Computed values

When Ca-substituted polar orthorhombic HfO$_{2}$ with Ca on 6.25% of cation sites and 3.12% of the O sites vacant to compensate it (biaxially strained (0%) (111) film, single Hf$_{30}$Ca$_{2}$O$_{62}$ SQS, coherent polarization reversal through the tetragonal structure) is calculated with HSE06 on r2SCAN+rVV10 geometries (remark: the tetragonal structure is distorted), the theoretical band-gap energy (at the transition state) is 5.38 eV. When Sr- and Ta-codoped o-ZrO$_{2}$ (Pca2₁), Sr at 6.25% and Ta at 12.5% of the cation sublattice (σ = 0, one Zr$_{26}$Ta$_{4}$Sr$_{2}$O$_{64}$ SQS supercell, coherent polarization reversal with polar/spacer layer exchange) is calculated with HSE06 on r2SCAN+rVV10 geometries (remark: the band's highest image may be no saddle; another path to the same state is lower), the theoretical band-gap energy (at the transition state) is 5.33 eV. When Lu-substituted polar orthorhombic ZrO$_{2}$ with Lu on 6.25% of cation sites and 1.56% of the O sites vacant to compensate it (0% biaxially strained (001) film, disorder represented by a single Zr$_{30}$Lu$_{2}$O$_{63}$ SQS, concerted polarization flip, polar and spacer layers exchanging roles) is calculated with HSE06 on r2SCAN+rVV10 geometries, the theoretical band-gap energy (at the transition state) is 5.21 eV. We ran HSE06 on r2SCAN+rVV10 geometries on rs-GaN with 12.5 cation% Zn and 4.17 cation% W (relaxed lattice parameters and positions (zero stress), one Ga$_{40}$Zn$_{6}$W$_{2}$N$_{48}$ SQS, no configurational averaging) (remark: this method missed its lab check) and found that its theoretical band-gap energy (counting any defect levels) is 2.21 eV. We ran r2SCAN+rVV10 on SnS-type SnGeS$_{2}$ monolayer, GeS side up and SnS side down (initialized with a polar distortion and relaxed) (remark: not checked against measurements) and found that its theoretical band-gap energy is 1.69 eV. We ran HSE06 on r2SCAN+rVV10 geometries on layered hexagonal Al$_{0.67}$Sc$_{0.33}$N (layers constrained to be planar) co-doped with 8.33% Si on the cation sublattice and 8.33% C on the anion sublattice (relaxed lattice parameters and positions (zero stress), one Al$_{28}$Sc$_{16}$Si$_{4}$C$_{4}$N$_{44}$ SQS, no configurational averaging) (remark: this method missed its lab check) and found that its theoretical band-gap energy (counting any defect levels) is 2.28 eV. We ran DFT (LDA) on antipolar orthorhombic (Pbca) ZrO2 with Ge on 6.25% of the cation sites and Sn on 6.25% of the cation sites (stress-free, one quasi-random Zr28Ge2Sn2O64 cell) (remark: not checked against measurements) and found that its theoretical band-gap energy (counting any defect levels) is 3.31 eV. When rutile TiO2 with 1 Zn for Ti and 2 Ta for Ti in 16 formula units (lowest arrangement found, stress-free, space group Cm) is calculated with DFT (LDA) (remark: not checked against measurements; the rutile cell can't hold a distortion that may lower it), the theoretical band-gap energy is 1.85 eV. When antipolar orthorhombic (Pbca) Hf0.5Zr0.5O2 with N on 3.12% of the anion sites and compensating vacancies on 1.56% of the O sites (clamped to the polar phase's (001) plane at -2% biaxial strain, in its own lowest orientation, one quasi-random Hf16Zr16O61N2 cell) is calculated with HSE06 on r2SCAN+rVV10 geometries (remark: not checked against measurements), the theoretical band-gap energy (counting any defect levels) is 4.65 eV. We ran DFT-PBEsol on Pca2₁ HfO$_{2}$ with 12.5% Ce on the cation sites (ε$_{xx}$ = ε$_{yy}$ = -2% referred to the polar phase's (001) plane, this phase's own lowest-energy orientation, one SQS realization, Hf$_{28}$Ce$_{4}$O$_{64}$) (remark: not checked against measurements) and found that its theoretical band-gap energy (counting any defect levels) is 2.04 eV. When rock-salt ZnO with 2.08% Ce substitution and 2.08% compensating cation vacancies (both per cation site) (relaxed lattice parameters and positions (zero stress), one Zn$_{46}$CeO$_{48}$ SQS, no configurational averaging) is calculated with DFT-PBEsol (remark: the same calculation in HSE06 missed its lab check), the theoretical band-gap energy (counting any defect levels) is 0.97 eV. When zinc blende AlN co-doped with 8.33% B and 8.33% Gd on the cation sites (relaxed lattice parameters and positions (zero stress), one Al$_{40}$B$_{4}$Gd$_{4}$N$_{48}$ SQS, no configurational averaging) is calculated with DFT-r2SCAN (remark: the same calculation in HSE06 missed its lab check; 4f levels left out), the theoretical band-gap energy (counting any defect levels) is 3.11 eV. When a bilayer of HfSSe (Se-Hf-S from the bottom) on HfSe2 in AbC BaC stacking (sites lettered from the bottom, anions in capitals, strained to a common lattice) is calculated with rev-vdW-DF2 (remark: not checked against measurements), the theoretical band-gap energy is 0.38 eV. When undoped tetragonal ZrO$_{2}$ (P42/nmc) with charge-uncompensated vacancies on 1.56% of O sites (sharing the in-plane lattice of the polar phase's (111) film at -2% biaxial strain, in the orientation where its own energy is lowest, Zr$_{32}$O$_{63}$ computational cell) is calculated with HSE06 on r2SCAN+rVV10 geometries (remark: not checked against measurements), the theoretical band-gap energy (counting any defect levels) is 2.20 eV. When zinc blende AlN co-doped with 4.17% Be and 4.17% Ge on the cation sites (relaxed lattice parameters and positions (zero stress), one Al$_{44}$Be$_{2}$Ge$_{2}$N$_{48}$ SQS, no configurational averaging) is calculated with DFT-r2SCAN (remark: the same calculation in HSE06 missed its lab check), the theoretical band-gap energy (counting any defect levels) is 3.35 eV. We ran HSE06 on r2SCAN+rVV10 geometries on Be-substituted polar orthorhombic Hf$_{0.5}$Zr$_{0.5}$O$_{2}$ with Be on 3.12% of cation sites and 1.56% of the O sites vacant to compensate it (uniform cation-plane-crossing switching path through Pbcm (oxygen crosses), (001) film, ε$_{biax}$ = 0%, one quasirandom Zr$_{16}$Hf$_{15}$BeO$_{63}$ cell) and found that its theoretical band-gap energy (at the transition state) is 5.12 eV. We ran HSE06 on r2SCAN+rVV10 geometries on Mg- and W-codoped o-Hf$_{0.5}$Zr$_{0.5}$O$_{2}$ (Pca2₁), Mg at 6.25% and W at 6.25% of the cation sublattice (zero stress, one Hf$_{14}$Zr$_{14}$Mg$_{2}$W$_{2}$O$_{64}$ SQS supercell, coherent switching path through the t-phase) (remark: the tetragonal structure is distorted) and found that its theoretical band-gap energy (at the transition state) is 4.25 eV. We ran HSE06 on r2SCAN+rVV10 geometries on AlN with 2.08% of anion sites occupied by As, in the layered hexagonal form held flat (σ = 0, Al$_{48}$N$_{47}$As supercell) (remark: this method missed its lab check) and found that its theoretical band-gap energy (counting any defect levels) is 4.18 eV. We ran HSE06 on r2SCAN+rVV10 geometries on a bilayer of MoSiGeN4 (N-Si-N-Mo-N-Ge-N from the bottom) on MoSi2N4 in AbBcBbA CbBaBbC stacking (anion positions in capital letters, lowest plane first, strained to remove the lattice mismatch) (remark: not checked against measurements) and found that its theoretical band-gap energy is 2.10 eV. We ran HSE06 on r2SCAN+rVV10 geometries on Sr- and Ta-codoped o-Hf$_{0.5}$Zr$_{0.5}$O$_{2}$ (Pca2₁), Sr at 3.12% and Ta at 6.25% of the cation sublattice (σ = 0, Zr$_{15}$Hf$_{14}$Ta$_{2}$SrO$_{64}$ SQS (one configuration), lowest path found for P reversal of 32 f.u., no constraint on the path) and found that its theoretical band-gap energy (at the transition state) is 5.58 eV. We ran HSE06 on r2SCAN+rVV10 geometries on SrZrO$_{3}$ (perovskite, 8 f.u.) with 1 Bi-for-Sr and 1 Li-for-Sr substitutions (lowest-energy ordering sampled, stress-free Pm structure) (remark: not checked against measurements) and found that its theoretical band-gap energy is 5.11 eV. We ran HSE06 on r2SCAN+rVV10 geometries on the 8-formula-unit CaTiO$_{3}$ perovskite supercell with 6 Nd substituted for Ca and 6 Al for Ti (one SQS, stress-free, space group Pm) (remark: not checked against measurements; 4f levels left out) and found that its theoretical band-gap energy is 4.49 eV. When wurtzite Zn0.67Mg0.33O with Hf on 4.17% of the cation sites and compensating vacancies on 4.17% of the cation sites (stress-free, one quasi-random Zn28Mg16Hf2O48 cell, uniform polarization reversal through the layered hexagonal structure) is calculated with HSE06 on r2SCAN+rVV10 geometries, the theoretical band-gap energy (at the transition state) is 3.47 eV. When orthorhombic antipolar HfO$_{2}$ (space group No. 61, Pbca) containing titanium on 6.25% of its cation sites (ε$_{xx}$ = ε$_{yy}$ = -2% referred to the polar phase's (111) plane, this phase's own lowest-energy orientation, one SQS realization, Hf$_{30}$Ti$_{2}$O$_{64}$) is calculated with HSE06 on r2SCAN+rVV10 geometries (remark: not checked against measurements), the theoretical band-gap energy (counting any defect levels) is 4.81 eV. When rs-GaN with 12.5 cation% Li and 12.5 cation% Ta (relaxed lattice parameters and positions (zero stress), one Ga$_{36}$Li$_{6}$Ta$_{6}$N$_{48}$ SQS, no configurational averaging) is calculated with HSE06 on r2SCAN+rVV10 geometries (remark: this method missed its lab check), the theoretical band-gap energy (counting any defect levels) is 2.80 eV. When rs-AlN with 4.17 cation% Sr and 4.17 cation% Hf (relaxed lattice parameters and positions (zero stress), one Al$_{44}$Sr$_{2}$Hf$_{2}$N$_{48}$ SQS, no configurational averaging) is calculated with HSE06 on r2SCAN+rVV10 geometries (remark: this method missed its lab check), the theoretical band-gap energy (counting any defect levels) is 4.08 eV. When rock-salt Zn$_{0.67}$Mg$_{0.33}$O with 4.17% Ga substitution and 2.08% compensating cation vacancies (both per cation site) (relaxed lattice parameters and positions (zero stress), one Zn$_{29}$Mg$_{16}$Ga$_{2}$O$_{48}$ SQS, no configurational averaging) is calculated with DFT-r2SCAN (remark: the same calculation in HSE06 missed its lab check), the theoretical band-gap energy (counting any defect levels) is 2.42 eV. When wurtzite AlN doped with 4.17% Sb on the cation sites (σ = 0, Al$_{46}$Sb$_{2}$N$_{48}$ SQS (one configuration), lowest path found for P reversal of 48 f.u., no constraint on the path) is calculated with HSE06 on r2SCAN+rVV10 geometries (remark: the saddle is unconfirmed), the theoretical band-gap energy (at the transition state) is 2.72 eV. When calcium- and titanium-codoped wurtzite GaN, with 8.33% and 8.33% of cation sites occupied, respectively ((0001) film, ε$_{xx}$ = ε$_{yy}$ = 0%, single SQS cell (Ga$_{40}$Ca$_{4}$Ti$_{4}$N$_{48}$)) is calculated with r2SCAN+rVV10 (remark: the same calculation in HSE06 missed its lab check), the theoretical band-gap energy (counting any defect levels) is 2.04 eV. We ran HSE06 on r2SCAN+rVV10 geometries on perovskite BaZrO3 with 1 Mg for Zr and 1 O vacancy in 8 formula units (lowest arrangement found, stress-free, space group P4mm) (remark: not checked against measurements; its symmetry isn't settled) and found that its theoretical band-gap energy is 4.25 eV. We ran HSE06 on r2SCAN+rVV10 geometries on magnesium- and zirconium-codoped wurtzite AlN, with 8.33% and 8.33% of cation sites occupied, respectively (-2% biaxially strained (0001) film, disorder represented by a single Al$_{40}$Mg$_{4}$Zr$_{4}$N$_{48}$ SQS, concerted polarization flip through the flat-layered hexagonal structure) and found that its theoretical band-gap energy (at the transition state) is 2.82 eV. When tetragonal (P42/nmc) ZrO$_{2}$ co-doped with La on 3.12% and Sc on 3.12% of the cation sites, with compensating vacancies on 1.56% of the O sites (relaxed lattice parameters and positions (zero stress), one Zr$_{30}$LaScO$_{63}$ SQS, no configurational averaging) is calculated with DFT-HSE06 (remark: not checked against measurements; the tetragonal cell is distorted, and is tetragonal only on average), the theoretical band-gap energy (counting any defect levels) is 5.66 eV.